formula; space group; method; remark; formation energy referenced to the R-3c phases of Sr4IrO6 and Sr4RuO6 [meV/atom]
Sr8RuIrO12; R-3; optB88-vdW; doubtful: it includes the strain energy of another functional's geometry; -0.159